DFT results

The reaction O-Ta(NMe2)4* + H2O → O-Ta(NMe2)3(OH)* + HNMe2 (co-reactant's ligand exchange; following O-H* + Ta(NMe2)5 → O-Ta(NMe2)4* + HNMe2; the grafted Ta is bonded to one O of the surface) on hydroxylated Al2O3(0001) of the α phase, with 15.3 bridging OH groups per nm² (1.37 nm² cell) was studied in r2SCAN+rVV10, where its length of the new tantalum–oxygen bond in the reaction product equals 1.93 Å.